formula, symmetry, case, expt., functional, result
EuRh2As2, I4/mmm, -, -, r2SCAN, electronic density of states near the Fermi level (within about 0.2 eV) 0.721 states/eV per atom; spin polarisation of the electronic states near the Fermi level 22.75 %; maximum local spin moment 6.470 μ_B
HfBiZn, P4/mmm, -, -, PBEsol, electronic density of states near the Fermi level (within about 0.2 eV) 0.652 states/eV per atom
Ni2MnGa, I4/mmm, -, "Ni2MnGa (L2_1 austenite, Fm-3m): ordered moment 3.84 μB (for Mn, neutron diffraction)", PBE, electronic density of states near the Fermi level (within about 0.2 eV) 0.476 states/eV per atom; Fermi-surface average of vF 4.744 10⁵ m/s; spin polarisation of the electronic states near the Fermi level -2.04 %; maximum local spin moment 3.331 μ_B
WMo4C5, Amm2, "(010) slab, film thickness 21.7 Å", -, PBE, electronic density of states near the Fermi level (within about 0.2 eV) 0.301 states/eV per atom